formula	case	method	remark	free-surface segregation energy of a substitutional solute in molybdenum, segregated to the Mo fracture surface (negative if bound) [eV]
interfacial Sb in the Mo(110)/Al2O3(0001) coincidence interface (alpha polymorph of Al2O3, Al-terminated)	0.77 nm² of interface per solute atom, surface cell ratio 11:4, relative rotation 7.1°, residual Al2O3 strain 2.4% / -3.9%	DFT-r2SCAN	not checked against measurements; an idealized interface, with no sites tried inside the Al2O3; the cell's two interfaces act on each other across the thin layer	-3.87